{"formula": "(11-20) face of 4H-SiC, initially bare, after uptake of 14.9 F per square nanometre", "case": "reaction 1/2 F2(g) → F(surface), cell area 1.07 nm²", "xc": "RPBE//r2SCAN+rVV10", "remark": "r2SCAN+rVV10 missed its lab check on metals; a rebuilt layer, which a real surface needn't reach", "mean ΔE_rxn from zero up to this coverage [eV]": -3.88, "average reaction energy from 11.2 per nm² to this coverage [eV]": -3.27}
{"formula": "F-modified AlN(0001) surface (3 F per 4 top Al) after exchanging 3.0 N per nm² for 3 F each", "case": "reaction N(surface) + 3/2 F2(g) → 3 F(surface) + 1/2 N2(g), cell area 1.00 nm²", "xc": "RPBE//r2SCAN+rVV10", "remark": "not checked against measurements; a rebuilt layer, which a real surface needn't reach; the polar slab has an unscreened field", "mean ΔE_rxn from zero up to this coverage [eV]": -10.83}
{"formula": "diamond(100)-(2×1), with one H on each dimer atom, after replacing 4.0 H per nm² by Br", "case": "reaction H(surface) + HBr(g) → Br(surface) + H2(g), cell area 1.01 nm²", "xc": "RPBE//r2SCAN+rVV10", "remark": "r2SCAN+rVV10 missed its lab check on metals", "mean ΔE_rxn from zero up to this coverage [eV]": 0.98, "average reaction energy from 1.0 per nm² to this coverage [eV]": 1.00}
{"formula": "Ge(100)-(2×1) passivated with one H per dimer atom (two per dimer) at an adsorbed HCl coverage of 2.3 per nm²", "case": "reaction HCl(g) → HCl(surface, split or whole), cell area 1.28 nm²", "xc": "r2SCAN+rVV10", "remark": "this method missed its lab check on metals; a rebuilt layer, which a real surface needn't reach", "mean ΔE_rxn from zero up to this coverage [eV]": -0.62, "average reaction energy from 1.6 per nm² to this coverage [eV]": -0.47}